DFT results

## C dangling bond (backed by three Si, a C adatom over a second-layer C) near the interface of SiO2 on the polar faces of 4H-SiC, 0.5 Å into the amorphous SiO2 from interface 1, the Si face, (0001), of 4H-SiC against SiO2, total charge 0, reaction: C• + H2 → C-H + H
LC-ωPBE + transition-state theory with a kT/h prefactor results
remark: one path at one site in one model; the released atom ends up bonded, not free; the same calculation in HSE06 missed its lab check
decadic logarithm of the forward rate constant in 1/s, corrected for zero-point energy, at 125 °C: 5.4
decadic logarithm of the forward rate constant in 1/s, corrected for zero-point energy, at 400 °C: 8.7
log10 of the ZPE-corrected reverse rate constant in s⁻¹ at 125 °C: -23.3
log10 of the ZPE-corrected reverse rate constant in s⁻¹ at 400 °C: -8.3